At the r2SCAN+rVV10 level, an SnS-type monolayer of SiGeS2 (Si and S above, Ge and S below) (in a form with no polar shift, on its own relaxed lattice) (remark: not checked against measurements; the gap closes away from the polar form, so it's sensitive to the k-mesh) shows an energy difference ΔE relative to the polar phase of 406.42 meV per 4-atom cell.
At the HSE06 on r2SCAN+rVV10 geometries level, the polar Pca2₁ phase of Hf0.5Zr0.5O2 with 12.5 cat.% Ce ((111) layer under equibiaxial strain of -2%, one Hf14Zr14Ce4O64 special quasi-random cell, domain-wall-free polarization reversal through the tetragonal phase) (remark: not checked against measurements) shows an activation barrier for ferroelectric switching of 33.9 meV per formula unit.
According to binary-encounter-Bethe (BEB) theory on G0W0 levels//ωB97X-D3(BJ), gaseous SnF(hmds) (name: (bis(trimethylsilyl)amido)fluorotin) (remark: not checked against measurements) has a total ionisation cross section σ_ion for 10 eV electrons of 0.207 Å², a total ionisation cross section σ_ion for 12 eV electrons of 1.29 Å², a total ionisation cross section σ_ion for 15 eV electrons of 4.71 Å², a total ionisation cross section σ_ion for 20 eV electrons of 12.6 Å², a total ionisation cross section σ_ion for 30 eV electrons of 23.4 Å² and a total ionisation cross section σ_ion for 50 eV electrons of 31.7 Å².
According to ωB97M-V//ωB97X-D3(BJ), the gas-phase dissociative electron attachment e⁻ + BBr3(NHMe2) → BBr3⁻ + HNMe2 (remark: not checked against measurements) has a minimum energy thermochemically required for the reaction at 0 K of 0.69 eV.
According to r2SCAN+rVV10, the band of the bend of SiH bonded to three Ge (mixed with the bend of SiH bonded to two Ge and Si; 2 modes per cell) at the reacting site before the step Si-H* + Hf(NMe2)4 → Si-Hf(NMe2)3* + HNMe2 on H-passivated Si0.5Ge0.5(100)-2×1 surface with one H atom per dimer atom (in-plane cell area of 1.2 nm²) (remark: not checked against measurements; one random arrangement of the alloy) has an IR intensity per cell with the field normal to the surface of 0.0 km/mol.
At the r2SCAN meta-GGA level, an O atom (bonded to 2 In and 2 Zn at 1.90 to 2.29 Å) in amorphous InGaZnO_x (In/Ga/Zn molar ratio 1/1/2) (undefected host, quenched structure no. 8) (remark: such values missed their lab check; a learned potential made the glass) shows a nuclear quadrupole coupling constant C_Q of ¹⁷O of 2.08 MHz and a η (EFG) of 0.48.
At the HSE06 hybrid DFT level, substitutional N on the C site with added H near the SiO2/4H-SiC{0001} interface (3.9 Å from the SiO2/4H-SiC(0001) Si-face interface (interface 1), on the 4H-SiC side) (remark: one site in one model; a metastable level; the passivant doesn't stay bonded at the defect; its depth differs with its charge; this method missed its lab check) shows a (+2/+1) charge transition level above the VBM of 4H-SiC of 1.69 eV.
According to HISS, La on Al's site with added H near the interface of amorphous Al2O3 on amorphous InGaZnO4 (1.1 Å into the amorphous Al2O3 from interface 1) (remark: one site in one model; includes a wider rearrangement of the stack; not checked against measurements) has an E_reaction (passivation, H2 reservoir) at EF = E_midgap of amorphous InGaZnO4, negative for exothermic of -2.25 eV.